DFT results

With r²SCAN+D4, we obtain for Si₂CN₄ (Aea2, orthorhombic) (-0.5% equibiaxial strain in (001)) a mean atomic volume of 13.0 A^3/atom.

Calculations on KTlZn2F6 (Fm-3m) with DFT (PBEsol) yield a polycrystalline transverse sound velocity of 2.398 km/s and a θ_D^el of 334.9 K.

Calculations on BeHg₂Zn₂S₅ (R3m, rhombohedral) with r2SCAN meta-GGA yield a heat of formation of -0.65 eV per atom.

Calculations on ScCu₂GaO₄ (P3̄m1, trigonal) with DFT (PBEsol) yield an effective mass of electrons of 0.47 m₀.

With DFT (PBEsol), we obtain for Ba₃In₂As₃P (C2, monoclinic) a heat of formation of -0.86 eV per atom.

With r2SCAN meta-GGA, we obtain for La₃O₄Cl (P4/mmm, tetragonal) a heat of formation of -3.56 eV per atom.

Calculations on FeZn2Cu (P4/mmm) with PET-OMat-S (machine-learned potential) yield a heat of formation of -0.05 eV per atom.

Calculations on CaGa₂P₂O₇ (R32, rhombohedral) with HSE06 hybrid DFT yield a wavenumber of the lowest-lying optical phonon at the Brillouin zone centre (negative if imaginary) of 55.85 cm-1.

With TPSSh, we obtain for SrRuTeO₆ (P312, trigonal) (external pressure of 20 GPa) a mean atomic volume of 12.2 A^3/atom.

With GAM, we obtain for Mn₆Mo₂W (Fmmm, orthorhombic) (remark: doubtful) a heat of formation of 0.22 eV per atom.

Calculations on Ge₄SSe₃ (R3̄m, rhombohedral) with DFT (PBEsol) yield a heat of formation of -0.25 eV per atom.

Calculations on Ti5VNiPd (Pmm2) (+4.5% biaxial strain in the (100) plane, other dimensions held) with DFT (PBEsol) yield a DOS within ~0.2 eV of E_F of 1.263 states/eV per atom and a mean in-plane stress (negative in compression) of 13.21 GPa.

Calculations on HgMgSe₂ (Pmc2₁, orthorhombic) with DFT-LDA (remark: without LO-TO splitting) yield a highest phonon wavenumber at q = 0 (without LO–TO splitting) of 293 cm-1.

Calculations on Re3Sn (Pm-3n) with PET-OMAD-S (machine-learned potential) yield a mean atomic volume of 15.8 A^3/atom.

With HSE06 hybrid DFT, we obtain for InAl₄As₄Sb (Imm2, orthorhombic) a computed smallest direct gap of 1.642 eV.

With rVV10, we obtain for InHBrI (R3m, rhombohedral) a DOS within ~0.2 eV of E_F of 0.626 states/eV per atom and a mean carrier speed at the Fermi energy of 3.701 10⁵ m/s.